Simulation summary

PH adsorbed on Al/Co-terminated CoAl(110) | rev-vdW-DF2 | shortest P–Co bond length between adsorbate and surface 2.12 angstrom | shortest P–Al bond length between adsorbate and surface 2.56 angstrom | r(P–H) within the adsorbate 1.43 angstrom
process ScS(g) + e⁻ → Sc(g) + S⁺(g) + 2e⁻ | ωB97M-V//ωB97X-D3(BJ) (remark: not checked against measurements) | thermochemical threshold at 0 K 14.95 eV
bare (110) face of AlAs, reaction InCl(g) → InCl* (adsorption of a growth species), 1.36 nm² supercell | r²SCAN+rVV10 (remark: its k-points omit Γ, so the gap may be too wide) | highest occupied level of the slab (before adsorption, relative to vacuum) -5.81 eV | lowest unoccupied level of the slab (before adsorption, relative to vacuum) -3.96 eV | highest occupied level of the slab (with the molecule adsorbed, relative to vacuum) -5.60 eV | lowest unoccupied level of the slab (with the molecule adsorbed, relative to vacuum) -3.79 eV
transition state of the gas-phase ligand exchange Ru(acac)2(CO)2 + SiH2Cl2 → Ru(acac)Cl(CO)2 + SiH2ClOC(CH3)(CHC(CH3)(O)), singlet path; acac: acetylacetonate | ωB97X-V | Si-O distance (forming bond) 1.73 angstrom | forming-bond Si-O Mayer BO 0.80